Calculated properties

| formula | symmetry | system | theory | remark | result |
|---|---|---|---|---|---|
| interstitial O near the interface of amorphous ZrO2 on amorphous Al2O3 | - | 2.7 Å into the amorphous Al2O3 from interface 1, bonded to 1 Al + 1 O at charge +2, bonded to 2 Al + 1 Zr at charge -2, Fermi level at the VBM of amorphous ZrO2, against O2 molecules | HISS | one site in one model; not checked against measurements | defect formation energy in charge state +2 -2.40 eV; defect formation energy in charge state +1 -0.37 eV; defect formation energy in charge state 0 1.25 eV |
| rock salt ZnO with Zr on 2.08% of the cation sites and compensating vacancies on 2.08% of the cation sites | - | stress-free, one quasi-random Zn46ZrO48 cell | r2SCAN | not checked against measurements | cell length a 4.275 Å |
| GaAl3P4 | P-43m | Pb on Ga's site, an ordered alloy | HSE06 | - | nearest-neighbor Pb-P distance (charge state +1) 2.55 Å; off-center distance of the Pb dopant, charge state +1 0.00 Å; nearest-neighbor Pb-P distance (charge state -1) 2.73 Å; off-center distance of the Pb dopant, charge state -1 0.03 Å |
| AbbA–CaaC–AbbA–BaaB-stacked 4L InSe | - | sites lettered from the bottom, anions in capitals | optB86b-vdW | not checked against measurements; sensitive to the choice of valence shells | binding energy per interface between layers 18.72 meV Å⁻² |
| gas-phase dissociative electron attachment e⁻ + TeH(OtBu) → TeH + OtBu⁻ | - | - | CCSD(T)//ωB97X-D3(BJ) | not checked against measurements | thermochemical reaction threshold ΔE(0 K) 0.28 eV |
| amorphous 4:1:1 indium-gallium-zinc oxide | - | Ga atom (bonded to 4 O; 2.85 Å from the defect) at an O vacancy with one H 4.2 Å away (charge -1; as H on metal; the missing O was bonded to 1 In and 2 Ga; the metals nearest to the vacant site are Zn at 1.7 Å, In at 1.8 Å, In at 2.3 Å, In at 2.4 Å and Ga at 3.5 Å) | r2SCAN | not checked against measurements; a learned potential made the glass; metals trap two of the electrons, and in HSE06 such forms are almost never as stable as charge +1; without the cell's charged background, about 0.2 eV higher per unit of positive charge; with the core hole its sign may differ | initial-state Ga 1s core-level binding energy shift relative to the Ga average in the defect-free film -0.14 eV; initial-state Ga 1s core-level binding energy shift relative to the same atom in the defect-free structure -0.20 eV |
| corundum (aluminum oxide) | - | Ni substitutional on Al (Ni_Al), charge -1, spin 1, about C3 symmetry, nucleus: Al with 6 O at 1.86 to 1.98 Å, 3.49 Å from the atom with the most spin, mean of 3 alike | HSE06 | - | ²⁷Al quadrupolar coupling constant -4.08 MHz; EFG asymmetry parameter η 0.44; spin density integrated over the atom's Voronoi cell 0.001 electrons |
| aqueous conversion of [MoO2(C2HO4)(C2H2O4)(C2O4)]⁻ (distorted octahedral, singlet, ligand bound by 4 carboxyl O, protonated at carboxyl O ×3) to [MoO2(C2HO4)3(H2O)]⁻ (octahedral, singlet, ligand bound by 3 carboxyl O, protonated at carboxyl O ×3) | - | balanced by liquid water; ligand, in any protonation state: oxalate | PBE0-D3(BJ)/SMD//B3LYP-D4 with no outer waters | not checked against measurements | standard free energy change ΔG° at 25 °C 16.0 kJ mol⁻¹ |
| amorphous 1:1:4 indium-gallium-zinc oxide | - | O atom (bonded to 1 In and 3 Zn; 3.42 Å from the defect) at interstitial H (charge -1; as a hydroxyl; nearest metals Zn at 2.5 Å, Zn at 2.5 Å, In at 2.7 Å, Zn at 2.7 Å and Zn at 2.8 Å) | HSE06 on r2SCAN geometries | such values missed their lab check; a learned potential made the glass; metals trap two of the electrons, and in HSE06 such forms are almost never as stable as charge +1; includes a lasting rearrangement of the glass | electric quadrupole coupling constant C_Q of the O-17 nucleus -1.71 MHz |
| hydroxyl-covered wurtzite-type ZnO(0001) bearing 5.6 bridge-bonded OH groups per square nanometer | - | surface Zn atom (bonded to 4 O; 1.3 Å below the adsorbate-free surface's top heavy atom; one of 3 alike) beside the adsorbed product of the step O-H* + InEt3 → O-InEt2* + C2H6, coverage 0.92 per nm² | r2SCAN ΔSCF on r2SCAN+rVV10 geometries | its lab check passed, but had no case like this; the slab has an unscreened polarization field; the product may have lower forms | Zn 2p3/2 final-state shift vs. the substrate line 0.19 eV |
| molybdenum monocarbide | P-6m2, No. 187 | Sn substitutional on Mo (Sn_Mo) | optB86b-vdW on r2SCAN geometries | not checked against measurements | Sn impurity formation energy, referenced to bulk Sn and bulk Mo 5.35 eV |
| one N2 molecule on free-standing monolayer 1H-MoS2 with a vacancy of one Mo and three of its S neighbours (cut from the upper face) | - | chemisorbed | HSE06-D3(BJ) on r2SCAN+rVV10 geometries | the defect has reconstructed, with an atom moved to another site; one such state, which may not be the lowest | computed gap between the highest occupied and lowest unoccupied states at Γ for a sheet supercell of 77 atoms 1.36 eV |